According to r2SCAN, against HSE06's band edges, F_i in MgAs2O6 (No. 162) has a donor ionization energy ΔE_D from the conduction band edge of 2.46 eV, an energy of the defect's acceptor level (E_VBM = 0) of 2.83 eV and a depth ΔE of the deepest defect level from the closer of E_c and E_v of 2.46 eV. According to r2SCAN+rVV10, against HSE06's band edges, interstitial H in CuTaW3Mo3S14 (R3) has a donor ionization energy ΔE_D from the conduction band edge of 0.54 eV, an energy of the defect's acceptor level (E_VBM = 0) of 0.98 eV, a depth ΔE of the deepest defect level from the closer of E_c and E_v of 0.54 eV and a formation energy of interstitial H⁺ with the Fermi level at the valence band maximum of 1.25 eV. According to r2SCAN+rVV10, against HSE06's band edges, H_i in copper tungsten sulfide (No. 111) has a donor ionization energy ΔE_D from the conduction band edge of 0.92 eV, an energy of the defect's acceptor level (E_VBM = 0) of 2.05 eV and a depth ΔE of the deepest defect level from the closer of E_c and E_v of 0.92 eV. According to r2SCAN+rVV10, against HSE06's band edges, H_i in In7AsP6 (No. 36) has a donor ionization energy ΔE_D from the conduction band edge of 0.26 eV, an energy of the defect's acceptor level (E_VBM = 0) of 0.91 eV, a depth ΔE of the deepest defect level from the closer of E_c and E_v of 0.26 eV and a formation energy of interstitial H⁺ with the Fermi level at the valence band maximum of 1.13 eV. According to r2SCAN+rVV10, against HSE06's band edges, H_i in Cu2BeSiTe4 (No. 82) has a donor ionization energy ΔE_D from the conduction band edge of 1.00 eV, an energy of the defect's acceptor level (E_VBM = 0) of 0.36 eV, a depth ΔE of the deepest defect level from the closer of E_c and E_v of 0.36 eV and a formation energy of interstitial H⁺ with the Fermi level at the valence band maximum of 1.57 eV. At the a hydrogen-like model (on r2SCAN's band mass) level, interstitial Na in MgAl2SiN4 (I-42m) (remark: a hydrogen-like estimate) shows a donor ionization energy ΔE_D from the conduction band edge of 0.08 eV and a depth ΔE of the deepest defect level from the closer of E_c and E_v of 0.08 eV. At the r2SCAN, against HSE06's band edges level, interstitial K in calcite-type AlBO3 (R-3c) shows a donor ionization energy ΔE_D from the conduction band edge of 1.91 eV and a depth ΔE of the deepest defect level from the closer of E_c and E_v of 1.91 eV. According to r2SCAN, against HSE06's band edges, Al_Hf in PaHf2O2N3 (No. 63) has a donor ionization energy ΔE_D from the conduction band edge of 2.49 eV, an ionisation energy E_A of the aluminum acceptor measured from the valence-band edge of 0.99 eV and a depth ΔE of the deepest defect level from the closer of E_c and E_v of 0.99 eV.